Calculated properties

[r2SCAN+U] NiSn(PO4)2 in P21/m: root-mean-square displacement of Ni along one axis at 0 K = 0.042 angstrom, root-mean-square displacement of Sn along one axis at 0 K = 0.031 angstrom, root-mean-square displacement of P along one axis at 0 K = 0.039 angstrom, root-mean-square displacement of O along one axis at 0 K = 0.055 angstrom
[DFT (r2SCAN)] gallium ruthenium oxide GaRuO₄ in P2₁/c: root-mean-square displacement of Ga along one axis at 0 K = 0.037 angstrom, root-mean-square displacement of Ru along one axis at 0 K = 0.029 angstrom, root-mean-square displacement of O along one axis at 0 K = 0.052 angstrom